Computed values

r2SCAN+rVV10 predicts that TaNbCo5Ni in #123 has a theoretical bandgap energy of 0.00 eV.

PBEsol predicts that Ti9Cd3CN2 in #164 has a theoretical bandgap energy of 0.00 eV.

HISS predicts that BaCdZn2 in R3m has a theoretical bandgap energy of 0.00 eV.

SG4 predicts that Mo2Co in I4/mcm has a theoretical bandgap energy of 0.00 eV.

HSE06 gives Ni2AuAgSn4 in #10 a theoretical bandgap energy of 0.00 eV.

HSE06 predicts that UPt2Sn in #194 has a theoretical bandgap energy of 0.00 eV. Experimentally, UPt2Sn (P63/mmc) has a band gap of 0 eV (ZrPt2Al type, a metal, no gap).

GW (G0W0 from PBE) predicts that ordered In0.25Al0.75P0.75As0.25 in #25 has a theoretical bandgap energy of 1.98 eV.

HSE06 gives Mn6C2O in #113 a theoretical bandgap energy of 0.00 eV.

HSE12s predicts that BaZnPbGa2 in #44 has a theoretical bandgap energy of 0.00 eV.

HSE06 predicts that BeP2 in P21/c (-0.5% biaxial strain in the (010) plane) has a theoretical bandgap energy of 1.72 eV.

r2SCAN predicts that ordered In0.5Ga1.5NAs in #8 (under an applied pressure of 3 GPa) has a theoretical bandgap energy of 0.00 eV.

PBEsol+DMFT gives VPtSe3Te in #8 a theoretical bandgap energy of 0.00 eV.

PBEsol predicts that AgCu4NiSn2 in #6 has a theoretical bandgap energy of 0.00 eV.

HSE06 predicts that YSn3N4 in #194 has a theoretical bandgap energy of 0.00 eV.

HSE06 gives BaMgAg2V2O8 in P-3 (-1.6% uniaxial strain along [0001]) a theoretical bandgap energy of 4.42 eV.

PBEsol predicts that B2O3-I (uniaxially strained by +3% along [0001]) has a theoretical bandgap energy of 6.27 eV. In experiments on unstrained B2O3 (α, hexagonal, P3121), the band gap is 9.0 eV.